DD-r²SCANH run on AlOF [Cmcm] finished: difference between the lowest direct and fundamental band gaps (E_dir − E_g) in DD-r2SCANH = 0.00 eV
DD-r²SCANH with spin-orbit coupling run on Ag4CuI5 [No. 85] finished: difference between the lowest direct and fundamental band gaps (E_dir − E_g) in DD-r2SCANH = 0.00 eV
DD-r²SCANH with spin-orbit coupling run on BaGe2B6 [R3m] finished: difference between the lowest direct and fundamental band gaps (E_dir − E_g) in DD-r2SCANH = 0.03 eV
DD-r²SCANH with spin-orbit coupling run on HfO4Sn [No. 65] finished: difference between the lowest direct and fundamental band gaps (E_dir − E_g) in DD-r2SCANH = 0.00 eV
DD-r²SCANH with spin-orbit coupling run on 1T-Se2Sn finished: difference between the lowest direct and fundamental band gaps (E_dir − E_g) in DD-r2SCANH = 0.62 eV
DD-r²SCANH with spin-orbit coupling run on Cs3CuSiSe4 [Cm] finished: difference between the lowest direct and fundamental band gaps (E_dir − E_g) in DD-r2SCANH = 0.00 eV
DD-r²SCANH with spin-orbit coupling run on Zn(OH)2·H2O [P1] finished: difference between the lowest direct and fundamental band gaps (E_dir − E_g) in DD-r2SCANH = 0.00 eV
DD-r²SCANH with spin-orbit coupling run on CaI3Na [No. 161] finished: difference between the lowest direct and fundamental band gaps (E_dir − E_g) in DD-r2SCANH = 0.00 eV
DD-r²SCANH with spin-orbit coupling run on Be2GeS4 [No. 121] finished: difference between the lowest direct and fundamental band gaps (E_dir − E_g) in DD-r2SCANH = 0.78 eV
DD-r²SCANH with spin-orbit coupling run on RhBO3 [R-3c] finished: difference between the lowest direct and fundamental band gaps (E_dir − E_g) in DD-r2SCANH = 0.03 eV
DD-r²SCANH run on Be5CO5 [No. 44] finished: difference between the lowest direct and fundamental band gaps (E_dir − E_g) in DD-r2SCANH = 0.00 eV
DD-r²SCANH with spin-orbit coupling run on AlCsSe2 [No. 15] finished: difference between the lowest direct and fundamental band gaps (E_dir − E_g) in DD-r2SCANH = 0.02 eV
DD-r²SCANH with spin-orbit coupling run on O3ScTl [No. 161] finished: difference between the lowest direct and fundamental band gaps (E_dir − E_g) in DD-r2SCANH = 0.00 eV
DD-r²SCANH run on Al2O5Si [No. 59] finished: difference between the lowest direct and fundamental band gaps (E_dir − E_g) in DD-r2SCANH = 0.00 eV
DD-r²SCANH with spin-orbit coupling run on O4PoSe [No. 26] finished: difference between the lowest direct and fundamental band gaps (E_dir − E_g) in DD-r2SCANH = 0.19 eV
DD-r²SCANH with spin-orbit coupling run on RhSnSbO6 [Pc] finished: difference between the lowest direct and fundamental band gaps (E_dir − E_g) in DD-r2SCANH = 0.08 eV
DD-r²SCANH with spin-orbit coupling run on I2Tl [No. 14] finished: difference between the lowest direct and fundamental band gaps (E_dir − E_g) in DD-r2SCANH = 0.27 eV
DD-r²SCANH with spin-orbit coupling run on LiNbO3 [No. 33] finished: difference between the lowest direct and fundamental band gaps (E_dir − E_g) in DD-r2SCANH = 0.02 eV
DD-r²SCANH with spin-orbit coupling run on LiZnInAsP [P3m1] finished: difference between the lowest direct and fundamental band gaps (E_dir − E_g) in DD-r2SCANH = 0.00 eV
DD-r²SCANH with spin-orbit coupling run on 3R-CuO2Y finished: difference between the lowest direct and fundamental band gaps (E_dir − E_g) in DD-r2SCANH = 0.09 eV
DD-r²SCANH with spin-orbit coupling run on In3MgP5Sn [No. 8] finished: difference between the lowest direct and fundamental band gaps (E_dir − E_g) in DD-r2SCANH = 0.00 eV
DD-r²SCANH with spin-orbit coupling run on Cs4I2Te [No. 139] finished: difference between the lowest direct and fundamental band gaps (E_dir − E_g) in DD-r2SCANH = 0.18 eV
DD-r²SCANH run on Sc2TiO5 [Cmcm] finished: difference between the lowest direct and fundamental band gaps (E_dir − E_g) in DD-r2SCANH = 0.09 eV
DD-r²SCANH with spin-orbit coupling run on BiLa3O7 [No. 63] finished: difference between the lowest direct and fundamental band gaps (E_dir − E_g) in DD-r2SCANH = 0.25 eV